First-principles data

## Ba2AlTaO6 [P4/mmm]
DFT (PBEsol) results
shear modulus (Hill average): 114.8 GPa
Young's modulus (Hill average): 281.9 GPa
Poisson's ratio (Hill average): 0.228
longitudinal speed of sound in a polycrystal: 6.564 km/s
transverse speed of sound in a polycrystal: 3.897 km/s

## SrMg3O4 [Cmmm]
DFT (PBEsol) results
shear modulus (Hill average): 81.74 GPa
Young's modulus (Hill average): 203.4 GPa
Poisson's ratio (Hill average): 0.244
longitudinal speed of sound in a polycrystal: 7.663 km/s
transverse speed of sound in a polycrystal: 4.458 km/s

## Ca2AuNi2 [Immm]
PET-OMat-S (machine-learned potential) results
shear modulus (Hill average): 27.48 GPa
Young's modulus (Hill average): 72.93 GPa
Poisson's ratio (Hill average): 0.327
longitudinal speed of sound in a polycrystal: 4.000 km/s
transverse speed of sound in a polycrystal: 2.028 km/s
elastic Debye temperature: 251.0 K

## Al4NAs2P [I-4]
DFT-LDA results
shear modulus (Hill average): 54.29 GPa
Young's modulus (Hill average): 137.8 GPa
elastic constant C11: 148.9 GPa
elastic constant C12: 74.68 GPa
elastic constant C13: 76.48 GPa

## ordered Ca2Zn0.5Cd0.5As2 [Cm]
SevenNet-0 (machine-learned potential) results
shear modulus (Hill average): 18.24 GPa
Young's modulus (Hill average): 47.82 GPa
highest zone-centre vibration of the computed cell: 195.7 cm⁻¹
energy of mixing from Ca2CdAs2 and Ca2ZnAs2 in the Cmc21 structure: 3.507 meV/atom
Poisson's ratio (Hill average): 0.311
longitudinal speed of sound in a polycrystal: 3.973 km/s

## Hg3PbSe4 [P-43m]
DFT-LDA results
shear modulus (Hill average): 4.56 GPa
Young's modulus (Hill average): 13.28 GPa
highest zone-centre vibration of the computed cell: 167.6 cm⁻¹
energy of mixing from HgSe and PbSe in the F-43m structure: 27.57 meV/atom
Poisson's ratio (Hill average): 0.456
longitudinal speed of sound in a polycrystal: 2.708 km/s

## HfZrCoNi [Amm2]
PET-OMat-S (machine-learned potential) results
shear modulus (Hill average): 36.08 GPa
Young's modulus (Hill average): 100.1 GPa
Poisson's ratio (Hill average): 0.387
longitudinal speed of sound in a polycrystal: 4.441 km/s
transverse speed of sound in a polycrystal: 1.907 km/s
elastic Debye temperature: 253.5 K

## SiGe13 [I-4m2]
DFT (PBEsol) results
shear modulus (Hill average): 49.66 GPa
Young's modulus (Hill average): 120.2 GPa
elastic constant C11: 142.0 GPa
elastic constant C12: 20.44 GPa
elastic constant C13: 44.59 GPa
elastic constant C33: 118.1 GPa

## Lu3As2Bi [P-3m1]
MACE-MPA-0 (machine-learned potential) results
shear modulus (Hill average): 40.24 GPa
Young's modulus (Hill average): 101.1 GPa
elastic constant C11: 113.1 GPa
elastic constant C12: 35.90 GPa
elastic constant C13: 53.23 GPa
elastic constant C33: 114.6 GPa

## Y2Cu2Te [P-6m2]
MACE-MPA-0 (machine-learned potential) results
shear modulus (Hill average): 24.79 GPa
Young's modulus (Hill average): 65.70 GPa
elastic constant C11: 96.80 GPa
elastic constant C12: 49.55 GPa
elastic constant C13: 45.04 GPa
elastic constant C33: 91.80 GPa

## Ba3In2Zn [P4/mmm]
HSE06 hybrid DFT results
shear modulus (Hill average): 12.92 GPa
Young's modulus (Hill average): 32.28 GPa
elastic constant C11: 30.13 GPa
elastic constant C12: 15.81 GPa
elastic constant C13: 17.58 GPa
elastic constant C33: 31.22 GPa

## pyrite-type MgO2
DFT-LDA results
shear modulus (Hill average): 93.48 GPa
Young's modulus (Hill average): 233.1 GPa
elastic constant C11: 288.8 GPa
elastic constant C12: 85.73 GPa
elastic constant C44: 88.46 GPa

## Nb3Mo5 [Amm2]
PET-OMat-S (machine-learned potential) results
shear modulus (Hill average): 76.02 GPa
Young's modulus (Hill average): 204.6 GPa
Poisson's ratio (Hill average): 0.346
longitudinal speed of sound in a polycrystal: 5.836 km/s
transverse speed of sound in a polycrystal: 2.835 km/s
elastic Debye temperature: 371.4 K

## LaYCuGe [Amm2]
PET-MAD-S 1.6 (machine-learned potential) results
shear modulus (Hill average): 29.04 GPa
Young's modulus (Hill average): 75.03 GPa
Poisson's ratio (Hill average): 0.292
longitudinal speed of sound in a polycrystal: 4.007 km/s
transverse speed of sound in a polycrystal: 2.172 km/s
elastic Debye temperature: 248.3 K

## RhAs2 [P2_1/c]
DFT (PBEsol) results
shear modulus (Hill average): 86.81 GPa
Young's modulus (Hill average): 218.9 GPa
Poisson's ratio (Hill average): 0.261
longitudinal speed of sound in a polycrystal: 5.739 km/s
transverse speed of sound in a polycrystal: 3.264 km/s

## BaCuInSn [R3m]
PET-OMat-S (machine-learned potential) results
shear modulus (Hill average): 18.98 GPa
Young's modulus (Hill average): 48.72 GPa
elastic constant C11: 63.27 GPa
elastic constant C12: 25.01 GPa
elastic constant C13: 27.85 GPa
elastic constant C33: 51.16 GPa

## TiPdAl [P6_3/mmc]
PET-OMAD-S (machine-learned potential) results
shear modulus (Hill average): 48.76 GPa
Young's modulus (Hill average): 131.4 GPa
elastic constant C11: 253.4 GPa
elastic constant C12: 118.4 GPa
elastic constant C13: 82.60 GPa
elastic constant C33: 223.4 GPa

## Cu4TiTe2S2 [Fmm2]
DFT (PBEsol) results
shear modulus (Hill average): 33.30 GPa
Young's modulus (Hill average): 86.91 GPa
highest zone-centre vibration of the computed cell: 386.3 cm⁻¹
energy of mixing from Cu4TiS4 and Cu4TiTe4 in the I-42m structure: 38.95 meV/atom
Poisson's ratio (Hill average): 0.305
longitudinal speed of sound in a polycrystal: 4.513 km/s

## HfW2C2 [R-3m]
PET-MAD-S 1.6 (machine-learned potential) results
shear modulus (Hill average): 142.3 GPa
Young's modulus (Hill average): 363.8 GPa
elastic constant C11: 438.2 GPa
elastic constant C12: 183.3 GPa
elastic constant C13: 194.3 GPa
elastic constant C33: 441.8 GPa

## TiPd4 [I4/m]
PET-MAD-S 1.6 (machine-learned potential) results
shear modulus (Hill average): 57.24 GPa
Young's modulus (Hill average): 153.5 GPa
elastic constant C11: 218.2 GPa
elastic constant C12: 113.7 GPa
elastic constant C13: 143.0 GPa
elastic constant C33: 210.3 GPa

## K3SbS2Se2 [Fmm2]
PET-OMAD-S+D3(BJ) (machine-learned potential) results
shear modulus (Hill average): 6.17 GPa
Young's modulus (Hill average): 16.61 GPa
highest zone-centre vibration of the computed cell: 355.4 cm⁻¹
Poisson's ratio (Hill average): 0.345
longitudinal speed of sound in a polycrystal: 2.736 km/s
transverse speed of sound in a polycrystal: 1.330 km/s

## ordered Sr0.5Ca0.5GeTe0.5S1.5 [Pm]
PET-OMat-S (machine-learned potential) results
shear modulus (Hill average): 18.30 GPa
Young's modulus (Hill average): 44.44 GPa
Poisson's ratio (Hill average): 0.214
longitudinal speed of sound in a polycrystal: 3.616 km/s
transverse speed of sound in a polycrystal: 2.180 km/s
elastic Debye temperature: 239.9 K

## Rb2CaZnF6 [Fm-3m]
DFT (PBEsol) results
shear modulus (Hill average): 30.56 GPa
Young's modulus (Hill average): 79.27 GPa
elastic constant C11: 117.8 GPa
elastic constant C12: 38.61 GPa
elastic constant C44: 25.67 GPa

## CuGaSnTe4 [I-4]
DFT-LDA results
shear modulus (Hill average): 20.41 GPa
Young's modulus (Hill average): 51.40 GPa
elastic constant C11: 54.36 GPa
elastic constant C12: 27.17 GPa
elastic constant C13: 26.01 GPa
elastic constant C33: 53.23 GPa

## WRe2S2Se4 [Cm]
rVV10 results
shear modulus (Hill average): 27.57 GPa
Young's modulus (Hill average): 69.79 GPa
Poisson's ratio (Hill average): 0.266

## Ba2SrAs2 [P-3m1]
DFT (PBEsol) results
shear modulus (Hill average): 13.25 GPa
Young's modulus (Hill average): 35.16 GPa
elastic constant C11: 54.30 GPa
elastic constant C12: 31.17 GPa
elastic constant C13: 22.65 GPa

## LaBiGa2O6 [R3]
SevenNet-l3i5 (machine-learned potential) results
shear modulus (Hill average): 62.38 GPa
Young's modulus (Hill average): 160.9 GPa
elastic constant C11: 249.1 GPa
elastic constant C12: 119.7 GPa
elastic constant C13: 64.55 GPa
elastic constant C33: 183.3 GPa

## ordered Sr1.5Ca0.5NF [R-3m]
DFT (PBEsol) results
shear modulus (Hill average): 40.66 GPa
Young's modulus (Hill average): 100.7 GPa
highest zone-centre vibration of the computed cell: 468.5 cm⁻¹
Poisson's ratio (Hill average): 0.238
longitudinal speed of sound in a polycrystal: 5.232 km/s
transverse speed of sound in a polycrystal: 3.068 km/s

## W3TiC2Si2 [P3m1]
PET-OMat-S (machine-learned potential) results
shear modulus (Hill average): 103.5 GPa
Young's modulus (Hill average): 268.1 GPa
elastic constant C11: 313.6 GPa
elastic constant C12: 141.4 GPa
elastic constant C13: 181.6 GPa
elastic constant C33: 336.4 GPa

## LaSc3 [P-6m2]
SevenNet-l3i5 (machine-learned potential) results
shear modulus (Hill average): 14.22 GPa
Young's modulus (Hill average): 37.99 GPa
elastic constant C11: 53.82 GPa
elastic constant C12: 26.61 GPa
elastic constant C13: 28.22 GPa
elastic constant C33: 79.38 GPa

## La3Ni2Au [P4/mmm]
MACE-MPA-0 (machine-learned potential) results
shear modulus (Hill average): 8.63 GPa
Young's modulus (Hill average): 24.61 GPa
elastic constant C11: 85.55 GPa
elastic constant C12: 40.14 GPa
elastic constant C13: 42.24 GPa
elastic constant C33: 80.44 GPa

## ordered FrRb3Te0.5Se1.5 [Fmm2]
PET-MAD-S 1.6 (machine-learned potential) results
shear modulus (Hill average): 6.19 GPa
Young's modulus (Hill average): 16.19 GPa
highest zone-centre vibration of the computed cell: 100.2 cm⁻¹
energy of mixing from FrRb3Te2 and FrRb3Se2 in the P-4m2 structure: 4.490 meV/atom
Poisson's ratio (Hill average): 0.308
longitudinal speed of sound in a polycrystal: 2.406 km/s